Calculated properties

With spin-polarised G0W0@HSE06 (with PBE+U's spin-orbit coupling added), we obtain for rocksalt MnO (Fm-3m, No. 225) (start: HSE06) a G0W0(HSE06) quasiparticle gap including SOC of 3.64 eV, an exchange splitting of the conduction band minimum from G0W0 on top of HSE06 including spin-orbit coupling of 0.00 eV and an onset of unoccupied d states measured from E_C (G0W0+SOC, HSE06 starting point) of 2.06 eV. With spin-polarised G0W0@HSE06 (with PBE+U's spin-orbit coupling added), we obtain for orthorhombic FeF2 (Pbca, No. 61) (start: HSE06) a G0W0(HSE06) quasiparticle gap including SOC of 5.58 eV, an exchange splitting of the conduction band minimum from G0W0 on top of HSE06 including spin-orbit coupling of 0.00 eV and an onset of unoccupied d states measured from E_C (G0W0+SOC, HSE06 starting point) of 1.56 eV. With spin-polarised G0W0@HSE06 (with PBE+U's spin-orbit coupling added), we obtain for MnScO3 (Cc) (start: HSE06) a G0W0(HSE06) quasiparticle gap including SOC of 2.34 eV, an exchange splitting of the conduction band minimum from G0W0 on top of HSE06 including spin-orbit coupling of 1.81 eV and an onset of unoccupied d states measured from E_C (G0W0+SOC, HSE06 starting point) of 0.00 eV. Calculations on PdF2-type CoF2 (start: HSE06) with spin-polarised G0W0@HSE06 (with PBEsol+U's spin-orbit coupling added) yield a G0W0(HSE06) quasiparticle gap including SOC of 7.32 eV, an exchange splitting of the conduction band minimum from G0W0 on top of HSE06 including spin-orbit coupling of 0.00 eV and an onset of unoccupied d states measured from E_C (G0W0+SOC, HSE06 starting point) of 0.00 eV. With spin-polarised G0W0@HSE06 (with PBE+U's spin-orbit coupling added), we obtain for NiBr2Cl2 (P-3m1) (start: HSE06) a G0W0(HSE06) quasiparticle gap including SOC of 2.30 eV, an exchange splitting of the conduction band minimum from G0W0 on top of HSE06 including spin-orbit coupling of 0.96 eV and an onset of unoccupied d states measured from E_C (G0W0+SOC, HSE06 starting point) of 0.00 eV. With spin-polarised G0W0@HSE06 (with PBEsol+U's spin-orbit coupling added), we obtain for La2CoMnO6 (R-3) (start: HSE06) a G0W0(HSE06) quasiparticle gap including SOC of 2.62 eV, an exchange splitting of the conduction band minimum from G0W0 on top of HSE06 including spin-orbit coupling of 0.42 eV and an onset of unoccupied d states measured from E_C (G0W0+SOC, HSE06 starting point) of 0.00 eV. Calculations on cubic Fe4CoMgO8 (F-43m, No. 216) (start: HSE06) with spin-polarised G0W0@HSE06 (with PBE+U's spin-orbit coupling added) yield a G0W0(HSE06) quasiparticle gap including SOC of 2.58 eV, an exchange splitting of the conduction band minimum from G0W0 on top of HSE06 including spin-orbit coupling of 2.18 eV and an onset of unoccupied d states measured from E_C (G0W0+SOC, HSE06 starting point) of 0.00 eV. With spin-polarised G0W0@HSE06 (with PBE+U's spin-orbit coupling added), we obtain for monoclinic Mn2CdO3 (Cc, No. 9) (start: HSE06) a G0W0(HSE06) quasiparticle gap including SOC of 1.81 eV, an exchange splitting of the conduction band minimum from G0W0 on top of HSE06 including spin-orbit coupling of 0.00 eV and an onset of unoccupied d states measured from E_C (G0W0+SOC, HSE06 starting point) of 4.78 eV.